rev-vdW-DF2 predicts that the band of the bend of OH bonded to Si (the 3rd highest in wavenumber of 3 such; 2 modes per cell) at the reacting site after the step Hf-O-H* + ZrCl4 → Hf-O-ZrCl3* + HCl (earlier: HfCl4 binds at O-H and loses Cl as HCl, then H2O replaces the grafted group's Cl with OH, releasing HCl (three times)) on α-cristobalite SiO2(101) surface with 4.9 single silanol groups per nm² (cell area 1.6 nm²) (remark: not checked against measurements; the product may have lower forms; less sure, as it couples to atoms that were held) has an infrared intensity (per cell, field normal to the surface) of 71 km/mol.
r2SCAN+rVV10 predicts that the band of the rock of CH3 bonded to C (mixed with the rock of CH3 bonded to N; rock of CH2 bonded to C and N; the highest in wavenumber of 4 such; one mode per cell) at the reacting site after the step Hf(NEtMe)4 → Hf(NEtMe)3* + NEtMe* on bare Si(100), with buckled dimers (p(2×2)) (1.2 nm² cell) (remark: not checked against measurements; this method's intensities are noisy on Si and Ge, and weak ones by twofold or more; the product may have lower forms) has an infrared intensity (per cell, field normal to the surface) of 1.9 km/mol.